PET-OMat-S (machine-learned potential) run on monoclinic Nb3MoCo4Si4 (niobium molybdenum cobalt silicide) (Pm, no. 6) finished: average volume per atom = 13.3 Å³ per atom
LC-ωPBE run on orthorhombic Fr2MgSeS (Ima2, no. 46) finished: theoretical energy gap = 7.57 eV
PET-OMat-S (machine-learned potential) run on monoclinic Pt5B2 (platinum boride) (C2/c, no. 15), (110) surface, slab thickness = 9.0 Å finished: surface energy σ = 1.54 J m-2
HISS run on orthorhombic Y2ScN3 (yttrium scandium nitride) (Immm, no. 71) finished: theoretical energy gap = 1.56 eV
DFT-HSE06 run on orthorhombic Ti2TaGe6 (titanium tantalum germanide) (C222, no. 21) finished: heat of formation = -0.39 eV atom⁻¹
rVV10 run on tetragonal NpNi2Ge2 (neptunium nickel germanide) (I4/mmm, no. 139) (remark: not the ground state) finished: average volume per atom = 16.7 Å³ per atom
DFT-r2SCAN run on tetragonal intermetallic WMo8 (I4/mmm, no. 139) finished: DOS within ~0.2 eV of E_F = 0.544 states/eV per atom
r2SCAN+D3(BJ) run on trigonal MoAs (molybdenum monoarsenide) (P3m1, no. 156), neutral native Mo interstitial (Mo_i), supercell size: 36 atoms, chemical potential limit: As-rich finished: ΔE_f = 7.11 eV
SOGGA run on trigonal In3Al3PSb5 (P3m1, no. 156), neutral In on the Al site (In_Al) (site 3 of 3), 36-atom supercell, elemental reference states finished: ΔE_f = 0.02 eV
DFT-PBEsol run on rhombohedral Sr2SbBr (R-3m, no. 166), Se atom occupying a Sb lattice site (Se_Sb), 1 out of 7 finished: theoretical widest gap in the density of states around E_F = 0.931 eV, theoretical energy gap between occupied and unoccupied states = 0.000 eV
SG4 run on rhombohedral MgCd4Te5 (magnesium cadmium telluride) (R3m, no. 160), (11-20) surface, slab thickness = 4.6 Å (remark: doubtful: it includes the strain energy of another functional's geometry) finished: surface energy σ = 0.22 J m-2
WC run on tetragonal intermetallic SrAu2ZnGa (I-4m2, no. 119), In atom occupying a Ga lattice site (In_Ga), 1 out of 5 (remark: doubtful: it includes the strain energy of another functional's geometry) finished: energy of substitution = 0.17 eV
PBEsol+DMFT run on tetragonal CaNiAgGe (calcium nickel silver germanide) (P4/nmm, no. 129) finished: largest long-lived d-shell local moment in the paramagnetic state = 0.075 μB, largest unscreened (instantaneous) d-shell local moment = 0.971 μB
DFT-r2SCAN run on tetragonal YSc2ZrSb2 (yttrium scandium zirconium antimonide) (I4mm, no. 107), (100) surface, slab thickness = 8.3 Å finished: surface energy σ = 1.21 J m-2
WC run on Mn4FePtNi4 (P4/m) finished: magnetization M = 2.08 μB/atom
DFT-r2SCAN run on perovskite scandium chromite (001), slab thickness = 7.5 Å (remark: not the ground state) finished: surface energy σ = 1.91 J m-2